Computed values

1. Ca3ZnZr4(AsO4)8 [#121]: B3LYP calculated energy gap 5.83 eV
2. intermetallic MnRu4Ga3 [#139], (114)-oriented surface: RPBE RPBE molecular adsorption energy of N2 -0.47 eV
3. niobium vanadium oxide (NbVO5) [#129]: r²SCAN V/N 13.4 A^3/atom
4. Pr2RuIrSi2 [P-4m2]: r²SCAN shear modulus 55 GPa, elastic modulus 136 GPa
5. beryllium rhenium oxide (Be35ReO36) [#156]: r²SCAN total magnetic moment per atom 0.07 μB per atom
6. CaLu2O4 [Pnma]: HSE calculated min. direct gap 5.35 eV, calculated band-gap energy (incl. SOC) 5.32 eV
7. tantalum nickel boride (Ta4NiB) [#125], (100)-oriented surface, no spin: r²SCAN surface energy σ 3.18 J m⁻²
8. NaPt2Te3 [P-3m1]: r2SCAN+rVV10 total magnetic moment per atom 0.00 μB per atom
9. HgIn4Sb4Te [#160]: r²SCAN total magnetic moment per atom 0.00 μB per atom
10. intermetallic LiPtIn4 [#140]: r2SCAN+rVV10 density 8.81 g/cm^3, decomposition energy ΔEd (compound minus competing phases) 16 meV/atom, cohesive energy 3.46 eV/atom, N(EF) 0.34 per eV per atom
11. Ba2MgMoO6 [Fm-3m]: r²SCAN E_f -2.89 eV/atom
12. platinum selenide (Pt3Se4) [#166]: vdW-DF-cx E_f -0.33 eV/atom